DFT results

| formula | symmetry | case | theory | remark | result |
|---|---|---|---|---|---|
| Sr5CaSn10 | Amm2 | - | DFT (LDA) | doubtful: it includes the strain energy of another functional's geometry | ΔHf -0.6 eV atom⁻¹ |
| Ta5Rh4Pt intermetallic | P4/mmm | (110) slab, 4.0-Å-thick slab | DFT (LDA) | - | near-Fermi-level density of states (DOS, window half-width ≈ 0.2 eV) 0.976 states/eV per atom |
| scandium copper cadmium silicide Sc3CuCd3Si2 | P-62m | - | DFT-r2SCAN | - | ΔHf -0.5 eV atom⁻¹ |
| NbMoS2Se2 | Pm | point defect As_Se (site 4 of 4), 1 of 8 replaced | DFT-r2SCAN | doubtful: it includes the strain energy of another functional's geometry | substitutional energy 1.8 eV |
| TaMoFe4 intermetallic | F-43m | point defect W_Mo, 1 of 4 replaced | mBEEF | - | near-Fermi-level density of states (DOS, window half-width ≈ 0.4 eV) 0.956 states/eV per atom; spin polarization near EF 5.44 %; net spin magnetic moment per cell 37.83 μ_B; largest on-site spin moment 2.427 μ_B |
| copper bismuth oxide CuBi3O6 | P2/m | (110) slab, 6.3-Å-thick slab | DFT-HSE06 | - | conduction band minimum below the vacuum level 3.9 eV |
| SrAu2Ag2 intermetallic | I4/mmm | point defect In_Ag, 1 of 10 replaced | DFT-HSE06 | - | near-Fermi-level density of states (DOS, window half-width ≈ 0.4 eV) 0.328 states/eV per atom |
| potassium gold carbide KAuC2 | P4/mmm | point defect Hg_Au, 1 of 8 replaced | DFT-r2SCAN | - | lattice parameter a 4.232 Å; unit cell dimension c 5.192 Å; ⟨dNN⟩ (dopant site, 2-fold coordination) 1.989 Å; relative change in mean atomic volume -0.950 % |